Task: estimate the r2SCAN meta-GGA result for ZnCdSn3O8 (No. 8) (+1.5% uniaxial deformation along [010]).
Answer: static εr 11.2

Task: estimate the GGA-PBEsol result for Mg2Cd2ZnTe5 (No. 160) (under +3.38% shear between [0001] and [1-100]) (remark: without LO-TO splitting).
Answer: maximum zone-center phonon frequency (no LO-TO splitting) 276 cm-1